DFT results

transition-state theory on r2SCAN+rVV10 gives the reaction [C4H9O3P]H* + Hf(NMe2)4 → [C4H9O3P]Hf(NMe2)3* + HNMe2 (Hf(NMe2)4 = tetrakis(dimethylamido)hafnium) at a full inhibitor layer of butylphosphonic acid (bound by BuPO3H2 + OH* → PC4H10O3* + H2O; 3.4 per nm²) on amorphous SiO2 with 4.1×10¹⁴ OH/cm² (10 Pa gas pressure, 1.45 nm² cell) (remark: not checked against measurements; a chelated product may be lower; one patch of a glass that a learned potential made; the slab has a lower form; with estimated vibrations) a Arrhenius activation energy of desorption of the gaseous product (250 °C) of 0.54 eV, a log10 of the prefactor of desorption of the gaseous product in s⁻¹ (250 °C) of 16.8 and a log10 of the rate constant of desorption of the gaseous product in s⁻¹ (250 °C) of 11.6.